First-principles data

wurtzite zinc oxide, nitrogen substituting for oxygen (NO), charge +1, spin 1, about C1 symmetry, nucleus: Zn with 3 O at 1.92 Å and 1 N at 2.19 Å, 2.19 Å from the atom with the most spin, mean of 2 alike
functional: HSE
remark: this charge is never the stable one
⁶⁷Zn electric quadrupole coupling e²qQ/h: 47.2 MHz
quadrupole asymmetry parameter: 0.07
spin-up minus spin-down electron count in the atom's Voronoi cell: 0.051 electrons
s-projected spin magnetization within the atom's PAW sphere: -0.011 electrons
p contribution to the site's PAW-sphere spin magnetisation: 0.015 electrons
d-orbital spin population in the atom's PAW sphere: 0.042 electrons

solid Zn(acac)2(py), molecular crystal, space group P21/c, 4 formula units per primitive cell
functional: rev-vdW-DF2
remark: this method missed its lab check on differences between like compounds; this functional's sublimation energies depend on the pseudopotentials
vibrationless sublimation energy Δ_subE at 0 K: 157.6 kJ mol⁻¹
ΔH_sub(298 K) estimated as ΔE_static − 2RT: 152.6 kJ mol⁻¹
E_coh (relative to isolated molecules at the in-crystal geometry): 170.1 kJ mol⁻¹
conformational energy change from the in-crystal to the relaxed gas-phase geometry: -12.5 kJ mol⁻¹

NH2(ads) → NH(ads) + H(ads) on the W(110) surface
functional: harmonic transition-state theory on r2SCAN+rVV10//rev-vdW-DF2
remark: the same calculation in rev-vdW-DF2 missed its lab check on barriers
200 °C forward rate constant, log10(k/s⁻¹): 9.7
300 °C forward rate constant, log10(k/s⁻¹): 10.3
400 °C forward rate constant, log10(k/s⁻¹): 10.8
log10 of the reverse rate constant in s⁻¹ at 300 °C, per site at unit coverages: -1.1

polar orthorhombic (Pca21) Hf0.5Zr0.5O2, (101) film at +1% biaxial strain, one quasi-random Hf16Zr16O64 cell, single domain, axis 1 the long one and 3 along the polarization as counted from fluorite
functional: GGA-PBEsol
remark: not checked against measurements
stress-form piezoelectric constant (e33): -1.40 C/m2
stress-form piezoelectric constant (e31): -1.76 C/m2
stress-form piezoelectric constant (e32): -1.53 C/m2
stress-form piezoelectric constant (e15): -0.26 C/m2
stress-form piezoelectric constant (e24): 0.76 C/m2

gas-phase ion-pair formation e⁻ + SiF3(OSiMe3) → SiF3⁻ + OSiMe3⁺ (rearranged) + e⁻
functional: PBE0-D3(BJ)//ωB97X-D3(BJ)
remark: not checked against measurements
minimum energy thermochemically required for the reaction at 0 K: 9.76 eV

amorphous phase of Sc2O3, reaction Sc-O + H2O → Sc-OH + H-O of one molecule with one Sc-O bond, at one 2.14 Å bond picked as typical, with the attacked Sc bonded to 6 O, and the leaving O to 4 Sc at angles of 97°, 98° and 118° to the bond
functional: PBE0-D3(BJ) on r2SCAN+rVV10 geometries
remark: barely checked against measurements; a learned potential made the glass; other bonds change too; probably about 0.2 eV too low, to judge by coupled cluster on molecules; the search is unsure in glasses with a metal; the attacked bond doesn't fully break
energy of the transition state with respect to the separated reactants (free molecule and glass): 1.63 eV
activation energy relative to the molecule's lowest-energy state next to the bond: 0.20 eV

amorphous SiO2 with 1.4 free OH per nm², etch step (*O)3Si(OH) + HF(g) → (*O)3SiF + H2O(g) (HF replacing OH), at the Si that starts bonded to O at 1.62, O at 1.63, O at 1.65 and O at 1.66 Å, whose 1.62 Å bond breaks, 1.45 nm² cell
functional: transition-state theory on r2SCAN+rVV10
remark: this method missed its lab check on barriers; one patch of a glass that a learned potential made; one site of one small amorphous model; the surface is metastable, as it has a lower form
log10 of the forward rate per vacant site (s⁻¹) from the gas at a reactant partial pressure of 1 Torr and 25 °C: -5.7
log10 of the forward rate per vacant site (s⁻¹) from the gas at a reactant partial pressure of 1 Torr and 250 °C: -2.2
log10 of the forward rate per vacant site (s⁻¹) from the gas at a reactant partial pressure of 1 Torr and 600 °C: -0.4
log10 of the rate constant in s⁻¹ for reaction from the adsorbed state at 25 °C: -3.7
log10 of the rate constant in s⁻¹ for reaction from the adsorbed state at 250 °C: 2.9
log10 of the rate constant in s⁻¹ for reaction from the adsorbed state at 600 °C: 6.3

amorphous Si3N4 surface with 4.3 NH2 nm⁻² and 4.3 NH nm⁻², dichlorobis(cyclopentadienyl)hafnium adsorbed, 1.16 nm² cell, gas at 10 Pa
functional: transition-state theory on HSE06-D3(BJ)//r2SCAN+rVV10
remark: not checked against measurements; one patch of a glass that a learned potential made; the reference surface relaxed to a lower form; the slab has a lower form
lg θeq for molecular adsorption at 250 °C, with no reactions considered: -4.0

aluminum antimonide in F-43m, #216, coherent (111) twin boundary, a rotation twin, with 10×10²⁰ free electrons per cm³
functional: HSE06 on r2SCAN geometries
remark: not checked against measurements; the cell has little or no gap
planar fault energy: 8.5 mJ/m²

HF adsorbed on GaN(0001), with NH2 on three in four of the top Ga atoms and NH3 on the rest, coverage 0.95 per nm², intact
functional: RPBE-D3//r2SCAN+rVV10
remark: not checked against measurements; the slab has an unscreened polarization field; at best metastable, as a reacted form is lower in r2SCAN+rVV10
energy of adsorption, negative when adsorption is favorable: -0.42 eV

H-covered InN(0001), reaction H(g) + H* → H2(g) (abstraction by a radical) at a surface In atom, H on three top atoms in four, 1.30 nm² cell
functional: rev-vdW-DF2//r2SCAN+rVV10
remark: r2SCAN+rVV10 missed its lab check on barriers; no saddle was found
overall reaction barrier, maximum energy rise from any state to a subsequent state, including product desorption: 0.11 eV

amorphous In-Ga-Zn oxide (In:Ga:Zn = 5:1:6), O atom (bonded to 1 Ga and 2 Zn; to 1 Ga and 3 Zn without the defect; 1.59 Å from the defect) at interstitial H (charge +1; as a hydroxyl; nearest metals Zn at 2.5 Å, In at 2.5 Å, Ga at 2.6 Å, Zn at 2.7 Å and Zn at 3.0 Å)
functional: LAK on r2SCAN geometries
remark: such values missed their lab check; a learned potential made the glass; includes a lasting rearrangement of the glass
oxygen-17 quadrupolar coupling C_Q: 2.39 MHz